Simulation summary

At the RPBE//rev-vdW-DF2 level, MoO(OH)Cl2* → MoO2Cl2* + H* on the Si-terminated Mo3Si(110) surface shows an energy barrier for the surface reaction from the adsorbed initial state of 0.96 eV.
According to r²SCAN+rVV10//rev-vdW-DF2, Al(CH3)2Cl(ads) → Al(CH3)2(ads) + Cl(ads) on the Mo(111) surface (remark: the same calculation in rev-vdW-DF2 missed its lab check) has an energy barrier for the surface reaction from the adsorbed initial state of 0.27 eV and an E_TS − E(gas-phase reactant) of -3.51 eV.
At the r²SCAN+rVV10//rev-vdW-DF2 level, the dissociation of adsorbed SiH3F into adsorbed SiH2F and H on Si/Ti-terminated C54 TiSi2(131) (a < b < c setting) (remark: the same calculation in rev-vdW-DF2 missed its lab check) shows an energy barrier for the surface reaction from the adsorbed initial state of 0.12 eV and an E_TS − E(gas-phase reactant) of -1.29 eV.
According to rev-vdW-DF2, MoO2(NH2)Br_ads → MoO2Br_ads + NH2_ads on Mo2N(001) (β phase, Mo/N surface termination) (remark: this method missed its lab check) has an energy barrier for the surface reaction from the adsorbed initial state of 0.91 eV.
At the optB88-vdW//rev-vdW-DF2 level, AlH3Cl(a) → AlH3(a) + Cl(a) on IrAl(110)-Al/Ir (remark: the same calculation in rev-vdW-DF2 missed its lab check; a bond is so stretched that an adsorbate may be little more than its pieces) shows an energy barrier for the surface reaction from the adsorbed initial state of 0.77 eV.
At the rev-vdW-DF2 level, the reaction Ru(C2H5)Cp(CO)2* → Ru(cyclo[CCHCHCHCH])(C2H5)(CO)2* + H* on Ru(0001) precovered with 3.8 NH per nm² (periodic surface cell of 1.59 square nanometres) (remark: this method missed its lab check on clean surfaces' barriers; the barrier may be too high, as the path starts above the reactants' lowest state) shows an energy barrier for the surface reaction from the adsorbed initial state of 0.47 eV, an E_TS − E(gas-phase reactant) of -1.86 eV and a change in transition-state energy from the clean surface, with both energies relative to the gas of 0.76 eV.
At the rev-vdW-DF2 level, the reaction Ir(cyclo[C(CH2)CHCHCHCH])* → Ir* + cyclo[C(CH2)CHCHCHCH]* on Ir(111) (remark: this method missed its lab check) shows an energy barrier for the surface reaction from the adsorbed initial state of 1.01 eV.
At the rev-vdW-DF2 level, CH3Cl* → CH3* + Cl* on the Si-terminated CoSi2(111) surface (remark: this method missed its lab check) shows an energy barrier for the surface reaction from the adsorbed initial state of 1.00 eV and an E_TS − E(gas-phase reactant) of 0.71 eV.
According to r²SCAN+rVV10//rev-vdW-DF2, NHN(a) → N2(a) + H(a) on TiN(100)-N/Ti (remark: the same calculation in rev-vdW-DF2 missed its lab check; the saddle is mainly another motion than the bond's breaking) has an energy barrier for the surface reaction from the adsorbed initial state of 0.68 eV.
According to optB88-vdW//rev-vdW-DF2, WOBr(ads) → WBr(ads) + O(ads) on the W(110) surface (remark: the same calculation in rev-vdW-DF2 missed its lab check; further bonds break past the saddle) has an energy barrier for the surface reaction from the adsorbed initial state of 1.08 eV.
According to optB88-vdW//rev-vdW-DF2, the reaction Ru(C2H5)F4* → RuF4* + C2H5* on Al-terminated RuAl(100) (remark: the same calculation in rev-vdW-DF2 missed its lab check; only an estimate, as no saddle converged) has an energy barrier for the surface reaction from the adsorbed initial state of 1.73 eV.
According to r²SCAN+rVV10//rev-vdW-DF2, Al(CH3CH(CH2)CH3)(acac)* decomposition to Al(CH3CH(CH2)CH3)* + acac* over Al3Sc(111) (Al/Sc-terminated) (acac: acetylacetonate) (remark: the same calculation in rev-vdW-DF2 missed its lab check; DFT didn't follow the whole path) has an energy barrier for the surface reaction from the adsorbed initial state of 0.59 eV.
According to r²SCAN+rVV10//rev-vdW-DF2, the reaction Mo(N(CH3)2)* → Mo* + N(CH3)2* on Si-terminated hexagonal MoSi2(10-11) (remark: the same calculation in rev-vdW-DF2 missed its lab check; the saddle has no imaginary mode on a rigid slab) has an energy barrier for the surface reaction from the adsorbed initial state of 0.86 eV.
At the RPBE//rev-vdW-DF2 level, CH2OH(ads) → CHOH(ads) + H(ads) on the Ni(111) surface shows an energy barrier for the surface reaction from the adsorbed initial state of 0.37 eV.
At the rev-vdW-DF2 level, CH3CH2C(ads) → CH3CHC(ads) + H(ads) on the Rh(111) surface (remark: this method missed its lab check) shows an energy barrier for the surface reaction from the adsorbed initial state of 0.76 eV.
At the r²SCAN+rVV10//rev-vdW-DF2 level, SiCH3* dissociation to CH3* and Si* on NiSi(111) with mixed Ni/Si termination (remark: the same calculation in rev-vdW-DF2 missed its lab check) shows an energy barrier for the surface reaction from the adsorbed initial state of 1.14 eV.
According to optB88-vdW//rev-vdW-DF2, the reaction Hf(HN(CH3)2)(N(CH3)2)2(NH)* → Hf(N(CH3)2)2(NH)* + HN(CH3)2* on Hf/N-terminated HfN(100) (remark: the same calculation in rev-vdW-DF2 missed its lab check; the program warned about an electronic state) has an energy barrier for the surface reaction from the adsorbed initial state of 1.10 eV.
At the r²SCAN+rVV10//rev-vdW-DF2 level, CH3NC* -> CH2NC* + H* on δ-Ni2Si(100) with Ni termination, in the b < a < c setting (remark: the same calculation in rev-vdW-DF2 missed its lab check) shows an energy barrier for the surface reaction from the adsorbed initial state of 1.02 eV.
According to RPBE//rev-vdW-DF2, the reaction CH3C(N)CH2O* → CH3C(N)CHO* + H* on Cu(111) has an energy barrier for the surface reaction from the adsorbed initial state of 1.07 eV.
At the RPBE//rev-vdW-DF2 level, the reaction CHCHCHC* → CHCHC* + CH* on Si-terminated HfSi(210) (axes b < c < a) shows an energy barrier for the surface reaction from the adsorbed initial state of 1.44 eV.
According to RPBE//rev-vdW-DF2, the cleavage of chain-like *C6 into *CCCC and *C2 on the Al-terminated (110) facet of Al3Ti (chain-C6: a chain of bare carbon atoms) has an energy barrier for the surface reaction from the adsorbed initial state of 1.21 eV.
At the RPBE//rev-vdW-DF2 level, the reaction CH3NH2* → CH3* + NH2* on Si-terminated TaSi2(10-12) shows an energy barrier for the surface reaction from the adsorbed initial state of 1.68 eV and an E_TS − E(gas-phase reactant) of 1.26 eV.
According to rev-vdW-DF2, bond scission in Ta(NH)F5* to give TaF5* and NH* on the N-terminated ε-TaN(10-11) slab (remark: this method missed its lab check; the barrier may be far too high, as the path may not begin at the reactant's lowest pose) has an energy barrier for the surface reaction from the adsorbed initial state of 0.67 eV.
At the r²SCAN+rVV10//rev-vdW-DF2 level, AlCl2I* → AlCl2* + I* on the Al-terminated Al3Ta(110) surface (remark: the same calculation in rev-vdW-DF2 missed its lab check) shows an energy barrier for the surface reaction from the adsorbed initial state of 0.50 eV and an E_TS − E(gas-phase reactant) of -2.05 eV.